How well do first-principles methods describe stannite-type Cu2CdSiTe4?

Melting point: calculated: DFT-PBEsol 698.5 K | measured: 657 °C, or 930 K (tetragonal, incongruent); 923 K
Lattice constant c: calculated: DFT-r2SCAN 11.85 Å; DFT-PBEsol 11.78 Å; DFT-HSE06 11.91 Å | measured: 11.79 Å (tetragonal); 11.811 Å (tetragonal)
Density: calculated: derived from the RPA on the volume (on r2SCAN's orbitals) 5.8 g/cm³; DFT-HSE06 5.713 g/cm³; HSEsol 5.93 g/cm³; DFT-r2SCAN 5.77 g/cm³; optB86b-vdW 5.74 g/cm³; HSE06+D3 6.03 g/cm³; r2SCAN+rVV10 5.86 g/cm³; r2SCANh 5.78 g/cm³; DFT-PBEsol 5.901 g/cm³ | measured: 5.8811 g/cm³ (tetragonal, calculated from X-ray cell); 5.86 g/cm³ (stannite, 300 K, X-ray)
Lattice constant a: calculated: DFT-r2SCAN 6.148 Å; DFT-PBEsol 6.097 Å; DFT-HSE06 6.165 Å | measured: 6.12 Å (tetragonal); 6.073 Å (tetragonal); 6.101 Å (tetragonal); 6.11 Å (tetragonal)